Relaxed structures from a DFT study of these cases:
- tetrakis(dimethylamido)hafnium adsorbed on a full inhibitor layer of 1,3-diisopropylimidazol-2-ylidene (bound by IiPr → IiPr*; 1.3 per nm²) on bare Cu(111)
- the reaction Hf(NMe2)4 → C8H23HfN4* + H* (by C-H scission; Hf(NMe2)4 = tetrakis(dimethylamido)hafnium) at a full inhibitor layer of 1,3-diisopropylimidazol-2-ylidene (bound by IiPr → IiPr*; 1.3 per nm²) on bare Cu(111)
- the reaction Hf(NMe2)4 → Hf(NMe2)3* + NMe2* (Hf(NMe2)4 = tetrakis(dimethylamido)hafnium) at a full inhibitor layer of 1,3-diisopropylimidazol-2-ylidene (bound by IiPr → IiPr*; 1.3 per nm²) on bare Cu(111)
- tetrakis(dimethylamido)hafnium adsorbed on a full inhibitor layer of 1,3-diisopropylimidazol-2-ylidene (bound by IiPr → IiPr*; 1.3 per nm²), less one molecule per cell, on bare Cu(111)
- the reaction Hf(NMe2)4 → C8H23HfN4* + H* (by C-H scission; Hf(NMe2)4 = tetrakis(dimethylamido)hafnium) at a full inhibitor layer of 1,3-diisopropylimidazol-2-ylidene (bound by IiPr → IiPr*; 1.3 per nm²), less one molecule per cell, on bare Cu(111)

They can include metastable forms and reference structures, such as a clean host or a free molecule. Learned potentials proposed many of the starting structures, and made any amorphous part.

A slab (C9Cu108H16N2), relaxed in r2SCAN+rVV10 with the first 54 atoms held:
135
Lattice="13.0813 0 0 -6.5407 11.3288 0 0 0 25" pbc="T T F"
Cu 2.907 0 6
Cu 7.267 0 6
Cu 11.628 0 6
Cu 0.727 1.259 6
Cu 5.087 1.259 6
Cu 9.448 1.259 6
Cu -1.454 2.518 6
Cu 2.907 2.518 6
Cu 7.267 2.518 6
Cu 0.727 3.776 6
Cu 5.087 3.776 6
Cu 9.448 3.776 6
Cu -1.454 5.035 6
Cu 2.907 5.035 6
Cu 7.267 5.035 6
Cu -3.634 6.294 6
Cu 0.727 6.294 6
Cu 5.087 6.294 6
Cu -1.454 7.553 6
Cu 2.907 7.553 6
Cu 7.267 7.553 6
Cu -3.634 8.811 6
Cu 0.727 8.811 6
Cu 5.087 8.811 6
Cu -5.814 10.07 6
Cu -1.453 10.07 6
Cu 2.907 10.07 6
Cu 1.454 0 8.056
Cu 5.814 0 8.056
Cu 10.174 0 8.056
Cu -0.727 1.259 8.056
Cu 3.634 1.259 8.056
Cu 7.994 1.259 8.056
Cu 1.454 2.518 8.056
Cu 5.814 2.518 8.056
Cu 10.174 2.518 8.056
Cu -0.727 3.776 8.056
Cu 3.634 3.776 8.056
Cu 7.994 3.776 8.056
Cu -2.907 5.035 8.056
Cu 1.454 5.035 8.056
Cu 5.814 5.035 8.056
Cu -0.727 6.294 8.056
Cu 3.634 6.294 8.056
Cu 7.994 6.294 8.056
Cu -2.907 7.553 8.056
Cu 1.454 7.553 8.056
Cu 5.814 7.553 8.056
Cu -5.087 8.811 8.056
Cu -0.727 8.811 8.056
Cu 3.634 8.811 8.056
Cu -2.907 10.07 8.056
Cu 1.454 10.07 8.056
Cu 5.814 10.07 8.056
Cu 8.736 0.009 10.141
Cu 2.178 1.246 10.094
Cu 10.864 1.237 10.137
Cu 6.535 1.255 10.088
Cu -0.004 2.504 10.081
Cu 4.352 2.511 10.094
Cu 2.177 3.766 10.093
Cu 6.538 3.765 10.099
Cu 10.885 3.768 10.088
Cu -0.008 5.023 10.092
Cu 4.353 5.024 10.099
Cu 8.71 5.019 10.098
Cu -2.193 6.285 10.095
Cu 2.171 6.283 10.099
Cu 6.532 6.283 10.099
Cu -0.011 7.535 10.094
Cu 4.351 7.539 10.1
Cu 8.711 7.54 10.099
Cu -2.192 8.795 10.093
Cu 2.172 8.803 10.096
Cu 6.533 8.798 10.099
Cu -4.37 10.058 10.1
Cu -0.008 10.053 10.08
Cu 4.353 10.055 10.098
Cu -2.188 11.316 10.093
Cu 6.528 11.318 10.097
Cu 8.731 2.475 10.159
Cu 0.722 1.239 12.119
Cu 5.062 1.245 12.121
Cu 2.892 2.502 12.139
Cu 7.243 2.509 12.136
Cu 11.625 2.511 12.062
Cu 0.725 3.767 12.12
Cu 5.071 3.761 12.14
Cu 9.434 3.776 12.136
Cu -1.462 5.032 12.122
Cu 2.895 5.019 12.14
Cu 7.252 5.025 12.135
Cu 0.714 6.276 12.141
Cu 5.074 6.276 12.14
Cu 9.436 6.281 12.141
Cu -1.465 7.538 12.141
Cu 2.893 7.531 12.141
Cu 7.256 7.536 12.14
Cu -3.646 8.792 12.14
Cu 0.713 8.786 12.119
Cu 5.079 8.786 12.14
Cu -1.476 10.045 12.12
Cu 2.905 10.039 12.133
Cu 7.259 10.051 12.142
Cu -3.645 11.311 12.141
Cu 0.7 11.309 12.062
Cu 5.08 11.296 12.132
Cu 9.436 1.244 12.582
H 11.564 2.561 13.984
H 0.739 11.308 13.983
C 9.431 1.253 14.586
H -0.301 0.722 15.101
H 0.62 2.231 15.139
C 11.578 2.519 15.085
H 1.755 9.381 15.146
C 0.755 11.297 15.085
H 5.168 0.169 15.177
H 6.026 1.714 15.217
H -0.656 4.48 15.197
H -0.01 9.298 15.151
H -2.422 4.469 15.257
N 8.507 0.711 15.437
N 10.348 1.808 15.438
C -0.278 1.733 15.515
C 0.849 9.851 15.537
C 6.048 0.681 15.572
C -1.524 3.948 15.595
H -0.205 1.67 16.604
H 0.848 9.771 16.627
H 5.982 0.68 16.663
H -1.478 3.989 16.686
C 8.843 0.922 16.754
C 10.003 1.613 16.754
H 8.236 0.568 17.567
H 10.603 1.978 17.567

A slab (C17Cu108H40HfN6), relaxed in r2SCAN+rVV10 with the first 54 atoms held:
172
Lattice="13.0813 0 0 -6.5407 11.3288 0 0 0 25" pbc="T T F"
Cu 2.907 0 6
Cu 7.267 0 6
Cu 11.628 0 6
Cu 0.727 1.259 6
Cu 5.087 1.259 6
Cu 9.448 1.259 6
Cu -1.454 2.518 6
Cu 2.907 2.518 6
Cu 7.267 2.518 6
Cu 0.727 3.776 6
Cu 5.087 3.776 6
Cu 9.448 3.776 6
Cu -1.454 5.035 6
Cu 2.907 5.035 6
Cu 7.267 5.035 6
Cu -3.634 6.294 6
Cu 0.727 6.294 6
Cu 5.087 6.294 6
Cu -1.454 7.553 6
Cu 2.907 7.553 6
Cu 7.267 7.553 6
Cu -3.634 8.811 6
Cu 0.727 8.811 6
Cu 5.087 8.811 6
Cu -5.814 10.07 6
Cu -1.453 10.07 6
Cu 2.907 10.07 6
Cu 1.454 0 8.056
Cu 5.814 0 8.056
Cu 10.174 0 8.056
Cu -0.727 1.259 8.056
Cu 3.634 1.259 8.056
Cu 7.994 1.259 8.056
Cu 1.454 2.518 8.056
Cu 5.814 2.518 8.056
Cu 10.174 2.518 8.056
Cu -0.727 3.776 8.056
Cu 3.634 3.776 8.056
Cu 7.994 3.776 8.056
Cu -2.907 5.035 8.056
Cu 1.454 5.035 8.056
Cu 5.814 5.035 8.056
Cu -0.727 6.294 8.056
Cu 3.634 6.294 8.056
Cu 7.994 6.294 8.056
Cu -2.907 7.553 8.056
Cu 1.454 7.553 8.056
Cu 5.814 7.553 8.056
Cu -5.087 8.811 8.056
Cu -0.727 8.811 8.056
Cu 3.634 8.811 8.056
Cu -2.907 10.07 8.056
Cu 1.454 10.07 8.056
Cu 5.814 10.07 8.056
Cu 8.736 0.012 10.127
Cu 2.176 1.239 10.089
Cu 10.862 1.237 10.136
Cu 6.536 1.263 10.083
Cu -0.009 2.503 10.084
Cu 4.349 2.505 10.083
Cu 2.174 3.754 10.088
Cu 6.546 3.788 10.147
Cu 10.879 3.764 10.08
Cu -0.004 5.015 10.082
Cu 4.35 5.019 10.081
Cu 8.681 5.022 10.134
Cu -2.174 6.295 10.095
Cu 2.175 6.278 10.079
Cu 6.54 6.255 10.086
Cu -0.003 7.536 10.076
Cu -4.348 7.558 10.076
Cu 4.37 7.56 10.112
Cu -2.194 8.797 10.102
Cu 2.161 8.807 10.098
Cu 6.509 8.812 10.093
Cu -4.364 10.04 10.12
Cu 4.369 10.037 10.133
Cu -0.01 10.059 10.076
Cu -2.178 11.3 10.106
Cu 6.531 11.323 10.088
Cu 8.727 2.475 10.155
Cu 7.263 7.548 11.999
Cu 7.266 0.015 12.063
Cu 0.725 1.235 12.122
Cu 5.073 1.25 12.109
Cu 2.89 2.495 12.144
Cu 7.251 2.527 12.135
Cu 11.628 2.508 12.075
Cu 0.728 3.748 12.128
Cu 5.052 3.747 12.116
Cu 9.44 3.77 12.121
Cu -1.455 5.019 12.097
Cu 2.893 5.004 12.122
Cu 0.728 6.241 12.116
Cu -3.62 6.288 12.086
Cu 5.058 6.256 12.075
Cu 2.866 7.523 12.077
Cu 0.735 8.801 12.148
Cu 2.905 10.057 12.102
Cu 7.237 10.06 12.114
Cu -3.636 11.326 12.129
Cu 5.079 11.309 12.121
Cu -1.419 7.528 12.156
Cu -1.453 10.057 12.172
Cu -3.627 8.795 12.269
Cu 7.239 5.094 12.427
Cu 5.09 8.737 12.384
Cu 9.446 1.259 12.615
H -0.646 8.789 13.099
H -1.325 2.321 14.088
H 0.85 11.176 14.077
C -3.326 8.591 14.297
H -2.947 7.573 14.401
H 2.848 7.996 14.37
N 7.086 5.382 14.517
C 9.399 1.382 14.62
H -2.081 4.578 14.638
N 4.912 8.456 14.583
H -4.827 10.876 14.595
H 5.761 1.549 14.729
H 5.096 4.669 14.67
H 3.879 6.604 14.691
Hf 6.807 7.515 14.717
H -2.595 9.303 14.684
H 5.543 10.455 14.746
H 9.142 5.789 14.816
N -4.618 8.776 14.81
H 3.807 10.245 14.799
H 6.345 3.455 14.933
H 8.723 4.082 14.854
C 3.737 7.662 14.934
H -0.401 4.408 15.128
C 6.082 4.502 15.116
C 8.374 5.08 15.146
C 4.755 9.802 15.128
C 7.282 0.065 15.151
C 11.6 2.562 15.151
H -1.394 11.297 15.178
C -1.417 4.066 15.337
C 5.927 0.701 15.394
C -4.823 10.095 15.378
N 8.391 0.979 15.463
N 10.27 2.021 15.468
H 0.572 2.101 15.516
H 0.193 9.355 15.503
H 1.902 9.682 15.803
H 12.557 0.774 15.92
H -5.771 10.135 15.917
C 0.896 10.084 15.911
C -0.399 1.854 15.951
H 3.499 7.756 16.003
H -4.024 10.337 16.09
H 6.024 4.651 16.204
H 8.301 5.126 16.243
H 4.78 9.796 16.23
H 5.815 1.027 16.432
H -1.678 4.354 16.36
C 8.625 1.373 16.76
C 9.805 2.028 16.764
N 6.828 7.417 16.79
H -0.395 2.175 16.996
H 4.885 6.61 16.983
H 0.681 10.212 16.975
H -4.253 8.001 17.082
H 7.947 1.148 17.563
H 10.349 2.491 17.568
C 5.714 6.963 17.596
C 7.952 7.706 17.659
H 6.008 6.127 18.252
H 8.224 6.827 18.266
H 5.328 7.76 18.254
H 7.717 8.517 18.368

A slab (C17Cu108H40HfN6), relaxed in r2SCAN+rVV10 with the first 54 atoms held:
172
Lattice="13.0813 0 0 -6.5407 11.3288 0 0 0 25" pbc="T T F"
Cu 2.907 0 6
Cu 7.267 0 6
Cu 11.628 0 6
Cu 0.727 1.259 6
Cu 5.087 1.259 6
Cu 9.448 1.259 6
Cu -1.454 2.518 6
Cu 2.907 2.518 6
Cu 7.267 2.518 6
Cu 0.727 3.776 6
Cu 5.087 3.776 6
Cu 9.448 3.776 6
Cu -1.454 5.035 6
Cu 2.907 5.035 6
Cu 7.267 5.035 6
Cu -3.634 6.294 6
Cu 0.727 6.294 6
Cu 5.087 6.294 6
Cu -1.454 7.553 6
Cu 2.907 7.553 6
Cu 7.267 7.553 6
Cu -3.634 8.811 6
Cu 0.727 8.811 6
Cu 5.087 8.811 6
Cu -5.814 10.07 6
Cu -1.453 10.07 6
Cu 2.907 10.07 6
Cu 1.454 0 8.056
Cu 5.814 0 8.056
Cu 10.174 0 8.056
Cu -0.727 1.259 8.056
Cu 3.634 1.259 8.056
Cu 7.994 1.259 8.056
Cu 1.454 2.518 8.056
Cu 5.814 2.518 8.056
Cu 10.174 2.518 8.056
Cu -0.727 3.776 8.056
Cu 3.634 3.776 8.056
Cu 7.994 3.776 8.056
Cu -2.907 5.035 8.056
Cu 1.454 5.035 8.056
Cu 5.814 5.035 8.056
Cu -0.727 6.294 8.056
Cu 3.634 6.294 8.056
Cu 7.994 6.294 8.056
Cu -2.907 7.553 8.056
Cu 1.454 7.553 8.056
Cu 5.814 7.553 8.056
Cu -5.087 8.811 8.056
Cu -0.727 8.811 8.056
Cu 3.634 8.811 8.056
Cu -2.907 10.07 8.056
Cu 1.454 10.07 8.056
Cu 5.814 10.07 8.056
Cu 8.737 0.007 10.137
Cu 2.181 1.24 10.083
Cu 10.863 1.243 10.136
Cu 6.532 1.253 10.086
Cu -0.003 2.506 10.078
Cu 4.355 2.503 10.081
Cu 8.724 2.471 10.144
Cu 2.181 3.76 10.091
Cu 6.554 3.781 10.141
Cu 10.883 3.769 10.071
Cu 0.003 5.024 10.079
Cu 4.353 5.016 10.092
Cu 6.534 6.245 10.093
Cu -2.176 6.293 10.097
Cu 2.176 6.285 10.088
Cu -4.354 7.543 10.103
Cu -0.032 7.533 10.113
Cu 4.355 7.543 10.084
Cu -2.212 8.786 10.149
Cu 2.156 8.8 10.106
Cu 6.526 8.814 10.055
Cu -4.356 10.032 10.135
Cu -0.004 10.058 10.068
Cu 4.354 10.057 10.09
Cu -2.179 11.303 10.106
Cu 6.53 11.323 10.085
Cu 8.698 5.037 10.158
Cu 7.191 7.546 12.007
Cu 7.278 0.016 12.073
Cu 0.73 1.239 12.102
Cu 5.078 1.253 12.123
Cu -1.439 2.507 12.069
Cu 2.901 2.496 12.136
Cu 7.264 2.503 12.129
Cu 5.065 3.748 12.113
Cu 9.463 3.734 12.098
Cu 0.745 3.755 12.121
Cu -1.416 4.991 12.081
Cu 2.901 5.011 12.134
Cu 0.745 6.248 12.124
Cu -3.573 6.278 12.146
Cu 5.04 6.283 12.1
Cu 2.886 7.533 12.127
Cu 0.72 8.79 12.146
Cu 5.074 8.787 12.132
Cu 2.909 10.039 12.117
Cu -1.452 10.081 12.143
Cu 7.223 10.073 12.118
Cu -3.637 11.326 12.131
Cu 5.076 11.303 12.121
Cu -1.472 7.52 12.29
Cu -3.766 8.813 12.316
Cu 7.252 5.067 12.385
Cu 9.49 1.242 12.631
H -0.683 8.879 13.089
C -2.835 7.161 13.989
H -1.479 2.802 14.065
H 1.08 10.971 14.071
H -3.283 6.179 14.254
N -3.725 8.268 14.321
N 7.213 5.164 14.478
H 0.074 0.982 14.624
C 9.666 1.148 14.633
H 9.143 4.328 14.627
H 5.135 5.556 14.611
H -1.897 7.19 14.557
H 3.818 8.792 14.739
H -2.144 9.596 14.739
H 5.558 3.871 14.812
Hf 7.481 7.294 14.755
H 5.563 10.427 14.777
H 7.84 3.182 14.856
H 6.428 1.598 14.967
C 5.887 4.892 15.049
H 0.806 2.523 15.054
C -1.334 2.551 15.129
C 8.149 4.211 15.067
H 5.472 0.152 15.242
N 5.825 8.376 15.175
C -3.106 9.287 15.164
H 7.218 9.968 15.159
H -3.739 10.175 15.202
C 1.046 11.111 15.164
C -0.007 1.836 15.3
H 4.123 7.132 15.251
H -0.664 4.552 15.445
C 4.42 8.167 15.419
H 0.108 9.209 15.382
C 6.169 9.762 15.412
N 8.847 0.462 15.494
C 6.398 0.658 15.52
N 10.611 1.685 15.473
H 1.856 9.145 15.588
C 0.966 9.736 15.803
C -1.359 3.853 15.917
H -2.349 4.303 15.927
H 5.893 5.012 16.145
H 8.216 4.34 16.158
H -2.944 8.917 16.184
H 0.127 1.493 16.33
H -3.114 6.45 16.451
H 4.152 8.445 16.452
H 6.013 10.048 16.465
H 6.375 0.871 16.593
C 9.269 0.572 16.798
C 10.381 1.337 16.785
N 7.983 7.106 16.756
H 0.825 9.795 16.886
H -1.035 3.706 16.951
C -3.823 6.637 17.259
H 6.125 7.708 17.533
H 8.75 0.104 17.615
H 11.021 1.659 17.586
H 9.154 5.703 17.834
H -3.364 7.373 17.938
C 7.098 7.357 17.875
H 6.94 6.447 18.477
H 7.518 8.115 18.556

A slab (C9Cu108H16N2), relaxed in r2SCAN+rVV10 with the first 54 atoms held:
135
Lattice="13.0813 0 0 -6.5407 11.3288 0 0 0 25" pbc="T T F"
Cu 2.907 0 6
Cu 7.267 0 6
Cu 11.628 0 6
Cu 0.727 1.259 6
Cu 5.087 1.259 6
Cu 9.448 1.259 6
Cu -1.454 2.518 6
Cu 2.907 2.518 6
Cu 7.267 2.518 6
Cu 0.727 3.776 6
Cu 5.087 3.776 6
Cu 9.448 3.776 6
Cu -1.454 5.035 6
Cu 2.907 5.035 6
Cu 7.267 5.035 6
Cu -3.634 6.294 6
Cu 0.727 6.294 6
Cu 5.087 6.294 6
Cu -1.454 7.553 6
Cu 2.907 7.553 6
Cu 7.267 7.553 6
Cu -3.634 8.811 6
Cu 0.727 8.811 6
Cu 5.087 8.811 6
Cu -5.814 10.07 6
Cu -1.453 10.07 6
Cu 2.907 10.07 6
Cu 1.454 0 8.056
Cu 5.814 0 8.056
Cu 10.174 0 8.056
Cu -0.727 1.259 8.056
Cu 3.634 1.259 8.056
Cu 7.994 1.259 8.056
Cu 1.454 2.518 8.056
Cu 5.814 2.518 8.056
Cu 10.174 2.518 8.056
Cu -0.727 3.776 8.056
Cu 3.634 3.776 8.056
Cu 7.994 3.776 8.056
Cu -2.907 5.035 8.056
Cu 1.454 5.035 8.056
Cu 5.814 5.035 8.056
Cu -0.727 6.294 8.056
Cu 3.634 6.294 8.056
Cu 7.994 6.294 8.056
Cu -2.907 7.553 8.056
Cu 1.454 7.553 8.056
Cu 5.814 7.553 8.056
Cu -5.087 8.811 8.056
Cu -0.727 8.811 8.056
Cu 3.634 8.811 8.056
Cu -2.907 10.07 8.056
Cu 1.454 10.07 8.056
Cu 5.814 10.07 8.056
Cu 8.736 0.007 10.139
Cu 2.179 1.246 10.094
Cu 10.865 1.236 10.137
Cu 6.535 1.254 10.088
Cu -0.003 2.504 10.081
Cu 4.352 2.511 10.095
Cu 2.178 3.766 10.093
Cu 6.539 3.764 10.099
Cu 10.885 3.767 10.088
Cu -0.008 5.023 10.092
Cu 4.355 5.024 10.1
Cu 8.71 5.018 10.098
Cu -2.192 6.285 10.093
Cu 2.172 6.282 10.099
Cu 6.533 6.282 10.1
Cu -0.011 7.534 10.093
Cu 4.353 7.539 10.1
Cu 8.711 7.539 10.099
Cu -2.191 8.795 10.093
Cu 2.173 8.802 10.095
Cu 6.535 8.798 10.101
Cu -4.37 10.058 10.1
Cu -0.007 10.053 10.08
Cu 4.355 10.054 10.098
Cu -2.188 11.316 10.093
Cu 6.529 11.317 10.098
Cu 8.731 2.473 10.161
Cu 0.723 1.239 12.12
Cu 5.063 1.245 12.122
Cu 2.894 2.501 12.139
Cu 7.244 2.508 12.139
Cu 11.627 2.511 12.061
Cu 0.726 3.766 12.12
Cu 5.072 3.761 12.141
Cu 9.434 3.776 12.136
Cu -1.461 5.033 12.119
Cu 2.896 5.019 12.14
Cu 7.254 5.021 12.139
Cu 0.716 6.276 12.142
Cu 5.076 6.276 12.141
Cu 9.437 6.281 12.14
Cu -1.464 7.538 12.139
Cu 2.895 7.531 12.141
Cu 7.258 7.534 12.142
Cu -3.644 8.793 12.139
Cu 0.713 8.785 12.116
Cu 5.081 8.786 12.142
Cu -1.475 10.046 12.119
Cu 2.907 10.036 12.129
Cu 7.26 10.051 12.143
Cu -3.645 11.311 12.14
Cu 0.7 11.312 12.062
Cu 5.082 11.296 12.133
Cu 9.438 1.242 12.576
H 11.566 2.554 13.975
H 0.813 11.186 13.978
C 9.466 1.197 14.579
H -0.19 0.821 15.146
H 0.625 2.389 15.133
C 11.571 2.531 15.078
C 0.811 11.209 15.08
H 5.227 0.143 15.156
H 6.13 1.662 15.152
H 10.517 4.413 15.195
H -0.803 4.55 15.184
H -0.01 9.236 15.169
H 1.757 9.268 15.203
N 8.577 0.6 15.431
N 10.388 1.744 15.43
C 6.121 0.64 15.539
C -0.235 1.844 15.528
C -1.641 3.962 15.565
C 0.857 9.771 15.564
H 6.056 0.673 16.629
H -0.153 1.82 16.617
C 8.939 0.771 16.746
C 10.08 1.492 16.746
H -1.632 4.018 16.656
H 0.828 9.709 16.654
H 8.359 0.373 17.559
H 10.691 1.841 17.558

A slab (C17Cu108H40HfN6), relaxed in r2SCAN+rVV10 with the first 54 atoms held:
172
Lattice="13.0813 0 0 -6.5407 11.3288 0 0 0 25" pbc="T T F"
Cu 2.907 0 6
Cu 7.267 0 6
Cu 11.628 0 6
Cu 0.727 1.259 6
Cu 5.087 1.259 6
Cu 9.448 1.259 6
Cu -1.454 2.518 6
Cu 2.907 2.518 6
Cu 7.267 2.518 6
Cu 0.727 3.776 6
Cu 5.087 3.776 6
Cu 9.448 3.776 6
Cu -1.454 5.035 6
Cu 2.907 5.035 6
Cu 7.267 5.035 6
Cu -3.634 6.294 6
Cu 0.727 6.294 6
Cu 5.087 6.294 6
Cu -1.454 7.553 6
Cu 2.907 7.553 6
Cu 7.267 7.553 6
Cu -3.634 8.811 6
Cu 0.727 8.811 6
Cu 5.087 8.811 6
Cu -5.814 10.07 6
Cu -1.453 10.07 6
Cu 2.907 10.07 6
Cu 1.454 0 8.056
Cu 5.814 0 8.056
Cu 10.174 0 8.056
Cu -0.727 1.259 8.056
Cu 3.634 1.259 8.056
Cu 7.994 1.259 8.056
Cu 1.454 2.518 8.056
Cu 5.814 2.518 8.056
Cu 10.174 2.518 8.056
Cu -0.727 3.776 8.056
Cu 3.634 3.776 8.056
Cu 7.994 3.776 8.056
Cu -2.907 5.035 8.056
Cu 1.454 5.035 8.056
Cu 5.814 5.035 8.056
Cu -0.727 6.294 8.056
Cu 3.634 6.294 8.056
Cu 7.994 6.294 8.056
Cu -2.907 7.553 8.056
Cu 1.454 7.553 8.056
Cu 5.814 7.553 8.056
Cu -5.087 8.811 8.056
Cu -0.727 8.811 8.056
Cu 3.634 8.811 8.056
Cu -2.907 10.07 8.056
Cu 1.454 10.07 8.056
Cu 5.814 10.07 8.056
Cu 8.733 0.011 10.14
Cu 10.865 1.239 10.133
Cu 2.178 1.253 10.077
Cu 6.533 1.255 10.083
Cu -0.007 2.507 10.072
Cu 4.356 2.507 10.089
Cu 2.179 3.765 10.086
Cu 10.885 3.768 10.075
Cu -0.003 5.032 10.099
Cu 4.358 5.017 10.086
Cu 8.687 5.013 10.118
Cu -2.181 6.292 10.104
Cu 2.168 6.285 10.095
Cu 6.548 6.26 10.111
Cu -0.017 7.538 10.07
Cu 4.36 7.541 10.078
Cu -4.351 7.552 10.099
Cu -2.206 8.785 10.144
Cu 2.172 8.804 10.088
Cu 6.531 8.805 10.064
Cu -4.355 10.04 10.132
Cu -0.015 10.044 10.102
Cu 4.357 10.062 10.088
Cu -2.179 11.308 10.098
Cu 6.533 11.319 10.087
Cu 8.73 2.471 10.158
Cu 6.554 3.786 10.152
Cu 2.886 0.038 12.1
Cu 5.077 1.246 12.128
Cu 0.723 1.251 12.096
Cu -1.447 2.512 12.058
Cu 2.899 2.513 12.139
Cu 7.259 2.487 12.125
Cu 0.735 3.767 12.111
Cu 5.066 3.751 12.12
Cu 9.453 3.753 12.113
Cu -1.468 5.004 12.112
Cu 2.899 5.018 12.12
Cu 5.065 6.289 12.095
Cu 9.436 6.251 12.109
Cu 2.922 7.531 12.112
Cu 7.246 7.569 12.066
Cu 0.755 8.786 12.124
Cu 5.083 8.796 12.114
Cu 2.916 10.048 12.113
Cu 7.244 10.063 12.124
Cu 0.708 11.311 12.079
Cu 5.091 11.298 12.124
Cu 0.728 6.265 12.166
Cu -1.441 7.53 12.204
Cu -1.494 10.052 12.161
Cu -3.685 8.774 12.322
Cu 7.251 5.088 12.41
Cu 9.486 1.226 12.611
H 0.151 7.532 13.096
H -1.332 2.563 13.995
C -2.277 8.723 14.006
H 0.934 11.211 14.08
H -1.796 7.762 14.223
H 4.921 7.909 14.386
N -3.625 8.791 14.406
H -1.657 9.547 14.374
H 7.608 3.04 14.472
N 7.193 5.113 14.545
H -3.511 10.911 14.493
C 9.641 1.179 14.621
H 5.403 3.967 14.619
H 9.028 4.079 14.624
H 5.159 5.711 14.71
Hf 7.98 7.164 14.74
H -0.18 0.582 14.928
C 7.99 3.959 14.943
H 0.835 2.026 15.005
C 5.823 4.903 15.024
C -1.272 2.435 15.087
H 2.107 9.29 15.076
C -3.943 10.065 15.054
H -5.021 10.21 15.099
H 4.921 9.455 15.235
C 1.021 11.155 15.177
H -0.315 4.334 15.284
C 5.143 8.381 15.349
H 0.364 9.107 15.257
C -0.071 1.561 15.402
H -1.108 11.273 15.424
N 8.759 0.607 15.498
H 6.236 1.507 15.496
N 10.57 1.747 15.455
H -2.068 4.419 15.481
C 1.223 9.702 15.57
C -1.183 3.82 15.705
N 6.518 8.161 15.749
C 6.323 0.46 15.787
H 7.97 3.801 16.031
H 5.789 4.831 16.123
H 4.441 7.971 16.093
H -3.53 10.08 16.073
H -2.173 7.809 16.205
N 9.124 6.7 16.393
H 0.049 1.425 16.481
H 1.338 9.595 16.652
C 9.129 0.81 16.808
C 10.27 1.528 16.78
H -1.053 3.772 16.79
H 6.329 0.392 16.878
C -2.712 7.203 16.928
C 6.743 8.78 17.044
H 6.528 9.859 17.003
H 7.455 5.629 17.129
H -2.05 6.38 17.238
C 8.458 5.933 17.433
H 7.776 8.653 17.369
H 8.556 0.434 17.636
H 10.887 1.898 17.579
H 9.025 5.027 17.7
H -2.885 7.821 17.827
H 6.082 8.35 17.811
H 8.354 6.53 18.352
